short-circuited Al(001)/PbZr$_{0.5}$Ti$_{0.5}$O$_{3}$(001)/Al(001) capacitor with a tetragonal P4mm film, 16 cation planes thick, ending in (Zr,Ti)O2 below and PbO above, ordered alloy, fcc Al strained to fit the film, abrupt single-domain model, polarized toward the top interface, planes counted from the interface that the polarization points away from / r²SCAN+rVV10 (remark: not checked against measurements; an electrode reconstructed) / polar cation–anion off-centring along the film normal in cation layer 13 0.40 Å / polar cation–anion off-centring along the film normal in cation layer 14 0.53 Å / polar cation–anion off-centring along the film normal in cation layer 15 0.39 Å / polar cation–anion off-centring along the film normal in cation layer 16 0.84 Å
short-circuited Ir(001)/KNbO$_{3}$(001)/Ir(001) capacitor with a tetragonal P4mm film, 16-cation-plane film with NbO$_{2}$ bottom and KO top terminations, fcc Ir electrodes matched to the film in-plane lattice, sharp interfaces, single domain, P pointing to the top interface after spontaneously switching from the opposite state, planes counted from the bottom interface / r²SCAN+rVV10 (remark: not checked against measurements) / polar cation–anion off-centring along the film normal in cation layer 13 0.15 Å / polar cation–anion off-centring along the film normal in cation layer 14 0.07 Å / polar cation–anion off-centring along the film normal in cation layer 15 0.18 Å / polar cation–anion off-centring along the film normal in cation layer 16 -0.25 Å
short-circuited Pt(001)/BaTiO$_{3}$(001)/Pt(001) capacitor with a tetragonal P4mm film, 17 cation planes (TiO$_{2}$ termination), fcc Pt in-plane strained to match the film, abrupt single-domain, top-side terminal cations entirely replaced by Hf, P away from the bottom interface, planes counted from that bottom interface / r²SCAN+rVV10 (remark: not checked against measurements) / polar cation–anion off-centring along the film normal in cation layer 13 0.15 Å / polar cation–anion off-centring along the film normal in cation layer 14 0.13 Å / polar cation–anion off-centring along the film normal in cation layer 15 0.15 Å / polar cation–anion off-centring along the film normal in cation layer 16 0.11 Å / polar cation–anion off-centring along the film normal in cation layer 17 0.34 Å
short-circuited Ir(001)/PbZr$_{0.5}$Ti$_{0.5}$O$_{3}$(001)/Ir(001) capacitor with a tetragonal P4mm film, 17 cation planes thick, ending in PbO, ordered alloy, fcc Ir strained to fit the film, abrupt single-domain model, planes counted from the interface that the polarization points away from / r²SCAN+rVV10 (remark: not checked against measurements) / polar cation–anion off-centring along the film normal in cation layer 13 0.49 Å / polar cation–anion off-centring along the film normal in cation layer 14 0.37 Å / polar cation–anion off-centring along the film normal in cation layer 15 0.48 Å / polar cation–anion off-centring along the film normal in cation layer 16 0.38 Å / polar cation–anion off-centring along the film normal in cation layer 17 0.40 Å